Simulation summary

r2SCAN meta-GGA gives magnesium monoxide (MgO) in P6_3mc (at T = 300 K) a κL along a in a single 100 nm grain of 53 W/(m·K), a single-grain lattice thermal conductivity κl (b axis, 100 nm grain) of 53 W/(m·K) and an intragranular κ_lat along the c axis (grain size 100 nm) of 43 W/(m·K). r2SCAN+U gives La2FeGaO6 in P2_1/c (at T = 600 K) a κL along a in a single 100 nm grain of 2.3 W/(m·K), a single-grain lattice thermal conductivity κl (b axis, 100 nm grain) of 2.1 W/(m·K) and an intragranular κ_lat along the c axis (grain size 100 nm) of 2.1 W/(m·K). r2SCAN+U predicts that brannerite-type manganese(II) metavanadate in C2/m (at T = 600 K) has a κL along a in a single 100 nm grain of 1.9 W/(m·K), a single-grain lattice thermal conductivity κl (b axis, 100 nm grain) of 3.7 W/(m·K) and an intragranular κ_lat along the c axis (grain size 100 nm) of 1.9 W/(m·K). r2SCAN meta-GGA predicts that Er2Si2O7 in P21/c (at 600 K) has a κL along a in a single 100 nm grain of 2.4 W/(m·K), a single-grain lattice thermal conductivity κl (b axis, 100 nm grain) of 2.2 W/(m·K) and an intragranular κ_lat along the c axis (grain size 100 nm) of 2.5 W/(m·K).